amorphous ternary oxide containing indium and gallium in a mole ratio of 2 to 1, O atom (bonded to 3 In; 2.93 Å from the defect) at an O vacancy (charge 0; the missing O was bonded to 2 In and 1 Ga; nearest metals Ga at 1.6 Å, In at 2.0 Å, In at 2.6 Å, In at 3.1 Å and In at 3.4 Å) by HSE06 on r²SCAN geometries (remark: such values missed their lab check; a learned potential made the glass) => ¹⁷O quadrupole coupling C_Q (eQV_zz/h) 4.03 MHz
amorphous In-Ga-Zn-O (In:Ga:Zn = 1:1:4), O atom (bonded to 4 Zn; to 3 Zn without the defect; 3.49 Å from the defect) at interstitial H (charge -1; as a hydroxyl; nearest metals Zn at 2.5 Å, Zn at 2.7 Å, Zn at 2.8 Å, Zn at 2.8 Å and Ga at 3.0 Å) by r2SCAN (remark: such values missed their lab check; a learned potential made the glass; metals trap two of the electrons, and in HSE06 such forms are almost never as stable as charge +1) => ¹⁷O quadrupole coupling C_Q (eQV_zz/h) -1.20 MHz, η (EFG) 0.70